DFT results

With GAM, we obtain for K2TeBr4I2 (001) (space group C2/m) (6.4 Å film) (remark: doubtful: it includes the strain energy of another functional's geometry) a surface energy of 0.1 J/m².
With r²SCAN, we obtain for a neutral Zn vacancy (V_{Zn}) (site 2 of 3) in Ba2Au3Zn4Ge (space group P-4m2) (30-atom cell) a density of states within about 0.4 eV of the Fermi level of 0.419 states/eV per atom.